DFT results

crystal	space group	case	method	result	experimental value
CSi5	Cmc21	-	r2SCAN meta-GGA	theoretical density 2.369 g/cc; mean nearest-neighbor separation 2.079 Å; a-axis lattice constant 3.521 Å; lattice constant b 10.03 Å; c lattice constant 12.10 Å; average of the 4 shortest interatomic distances from the C site 2.001 Å	-
Li3Ag3Sb2O8	R3	-	DFT (PBEsol)	theoretical density 5.693 g/cc; mean nearest-neighbor separation 1.995 Å; a-axis lattice constant 8.564 Å; c lattice constant 9.862 Å; mean Ag–neighbor distance (4 nearest neighbors) 2.338 Å; mean Li–neighbor distance (4 nearest neighbors) 2.091 Å	-
Na2LaBiSe4	P2/m	-	r2SCAN meta-GGA	theoretical density 5.308 g/cc; mean nearest-neighbor separation 2.994 Å; a-axis lattice constant 7.407 Å; lattice constant b 4.290 Å; c lattice constant 7.415 Å; conventional-cell β 109.5 deg	-
Zr6AlN	R-3	-	r2SCAN meta-GGA	theoretical density 6.104 g/cc; mean nearest-neighbor separation 2.355 Å; a-axis lattice constant 8.494 Å; c lattice constant 7.685 Å; average of the 6 shortest interatomic distances from the N site 2.249 Å	-
D022 VNi3	I4/mmm	-	r2SCAN meta-GGA	theoretical density 8.682 g/cc; mean nearest-neighbor separation 2.468 Å; a-axis lattice constant 3.490 Å; c lattice constant 7.130 Å; average of the 12 shortest interatomic distances from the V site 2.486 Å	a = 3.542, c = 7.173 Å (D022)
Nb4Rh4BiSb3	P-43m	-	r2SCAN meta-GGA	theoretical density 9.345 g/cc; mean nearest-neighbor separation 2.658 Å; a-axis lattice constant 6.225 Å; mean Sb–neighbor distance (4 nearest neighbors) 2.659 Å; mean Bi–neighbor distance (4 nearest neighbors) 2.811 Å	-
LaTaC2	R-3m	-	r2SCAN meta-GGA	theoretical density 9.776 g/cc; mean nearest-neighbor separation 2.363 Å; a-axis lattice constant 3.354 Å; c lattice constant 17.99 Å; average of the 6 shortest interatomic distances from the La site 2.660 Å	-
BaBr3	P-1	-	r2SCAN meta-GGA	theoretical density 3.858 g/cc; mean nearest-neighbor separation 2.946 Å; a-axis lattice constant 6.124 Å; lattice constant b 6.573 Å; c lattice constant 9.106 Å; average of the 7 shortest interatomic distances from the Ba site 3.327 Å	-
cubic CsCdCl3	Pm-3m	+4.5% biaxial strain in the (001) plane	r2SCAN meta-GGA	theoretical density 3.776 g/cc; mean nearest-neighbor separation 2.874 Å; minimum distance from Cl to its nearest neighbors 2.559 Å; longest Cl–neighbour distance in the first coordination sphere 2.748 Å; out-of-plane strain ε_⊥ for the (001) orientation -2.674 %	unstrained CsCdCl3 (P63/mmc): density 3.96 g/cm³ (single crystal, measured density)
NaMg2InSeS3	Cm	-	HSE06 hybrid DFT	theoretical density 2.945 g/cc; mean nearest-neighbor separation 2.509 Å; a-axis lattice constant 8.461 Å; lattice constant b 8.564 Å; c lattice constant 7.001 Å; conventional-cell β 126.5 deg	-
Fr2KYCl6	Fm-3m	-	r2SCAN meta-GGA	theoretical density 3.689 g/cc; mean nearest-neighbor separation 2.934 Å; a-axis lattice constant 11.23 Å; average of the 2 shortest interatomic distances from the Cl site 2.808 Å	-
Ge2O3	R-3	-	r2SCAN+rVV10	theoretical density 4.856 g/cc; mean nearest-neighbor separation 1.901 Å; a-axis lattice constant 4.837 Å; c lattice constant 19.57 Å; mean Ge–neighbor distance (3 nearest neighbors) 1.926 Å	-